At the WC level, the Ti-Ag compound Ti3Ag in Pm-3n, No. 223 ((001) in-plane biaxial strain of -2%) shows a theoretical Eg of 0.00 eV.
At the MACE-MPA-0 (machine-learned potential) level, Ga2Sb2TeS3Se2 in P1, No. 1 shows a lowest q = 0 optical phonon frequency ν_opt (minus sign if imaginary) of 34.45 cm-1.
According to PBEsol, CoNi5 in Cmmm has a magnetic moment of 0.81 μB per atom.
According to PBEsol, the Ta-Nb-Ru-Co compound TaNbRu3Co3 in P4mm, No. 99 has an intrinsic resistivity at 300 K of 26.3 μΩ-cm.
According to vdW-DF-cx, Sn3SiGe4 in Pmm2, No. 25 has a DOS within ~0.2 eV of EF of 0.066 states/eV per atom.
According to r2SCAN, the potassium bismuth selenide KBiSe2 in R3m, No. 160 has an average electron effective mass of 0.20 m0.
According to PBEsol, K2Ga2S2TeSe in Pm, No. 6 has a lowest q = 0 optical phonon frequency ν_opt (minus sign if imaginary) of 10.02 cm-1.
At the PBEsol level, VH4O2BrCl in Cm, No. 8 (remark: not the ground state) shows a directionally averaged hole effective mass (harmonic mean) of 3.365 m0, an ω_max(Γ) of the simulation cell of 3439 cm-1 and a maximum site-projected spin moment of 2.308 μ_B.
At the HSE12s level, WZrS2Se2 in P3m1, No. 156 ((0001) in-plane biaxial strain of -0.8%) shows a DOS within ~0.2 eV of EF of 0.191 states/eV per atom.
According to evGW@r2SCAN, Na2SrSiO4 in I-42m, No. 121 has a theoretical Eg of 7.48 eV.
According to PET-OMAD-S+D3(BJ) (machine-learned potential), K2CaTe2 in Ibam has a formation enthalpy of -1.17 eV per atom.
At the r2SCAN+D3(BJ)-ATM level, CuIn2PSe2 in I-4m2, No. 119 shows a formation enthalpy of -0.48 eV per atom.
According to OFR2, Ag2CdI4 in I-42m (-1.2% biaxial strain in the (100) plane) has a V/N of 36.0 Å³/atom.
At the r2SCAN level, Ag3C3N3TeS2 in Cm, No. 8 shows an average electron effective mass of 0.52 m0.
According to rev-vdW-DF2, the nickel silicide Ni5Si in Cmmm, No. 65 has a magnetic moment of 0.08 μB per atom.
According to PBEsol, the yttrium rhodium nickel boride YRh2NiB in P4/mmm, No. 123 (uniaxial strain ε = -2% along [100]) has a lowest q = 0 optical phonon frequency ν_opt (minus sign if imaginary) of 88.44 cm-1.
At the r2SCAN level, orthorhombic NiSi in Pnma, No. 62 (uniaxial strain ε = +0.75% along [010]) shows a largest Ni–ligand distance in the first coordination shell of 2.696 angstrom and a mean lateral strain ε_lat of -0.308 %.
At the PET-OMat-S (machine-learned potential) level, BaCoS2O8 in C2/m, No. 12 (remark: doubtful: the cell is unstable against strain in DFT) shows a Voigt–Reuss–Hill shear modulus of 25.58 GPa, an E_VRH of 65.90 GPa, a VRH Poisson's ratio of 0.288, a longitudinal sound velocity vl (polycrystalline) of 4.840 km/s, a transverse sound velocity vt of the polycrystalline aggregate of 2.640 km/s and a θD from elastic constants of 358.3 K.
According to PET-OMat-S (machine-learned potential), the titanium gallium nitride Ti2GaN in R-3m, No. 166 has a Voigt–Reuss–Hill shear modulus of 82.62 GPa, an E_VRH of 207.7 GPa, an elastic tensor component C11 of 260.7 GPa, an elastic tensor component C12 of 73.13 GPa, an elastic tensor component C13 of 83.74 GPa and an elastic tensor component C33 of 279.1 GPa.
At the PBEsol level, LiBrF4 in I-4, No. 82 shows a B0 of 8 GPa.
According to LDA, MgGa2Te3Se in P1, No. 1 has a V/N of 29.1 Å³/atom.
According to MS1, the sodium strontium iodide Na2SrI4 in C2/m, No. 12 (remark: doubtful) has a directionally averaged hole effective mass (harmonic mean) of 2.431 m0.
According to r2SCAN, the La-Au-Cu compound LaAu3Cu2 in P6/mmm, No. 191 has a formation enthalpy of -0.40 eV per atom.
At the r2SCAN+D3(BJ) level, YNaSTe in Cmmm, No. 65 shows a formation enthalpy of -1.84 eV per atom.